Computed values

| formula | symmetry | functional | result |
|---|---|---|---|
| InMgPt2 | P4/mmm | hybrid DFT (HSE06) | elastic constant C13 124.1 GPa; elastic constant C33 224.7 GPa; elastic constant C44 74.47 GPa; Poisson's ratio (Hill average) 0.312; longitudinal speed of sound in a polycrystal 4.240 km/s; transverse speed of sound in a polycrystal 2.214 km/s |
| Y3Si | Pm-3m | DFT (LDA) | density of states within about 0.2 eV of the Fermi level 1.139 states/eV per atom; mean Fermi velocity 3.488 10⁵ m/s |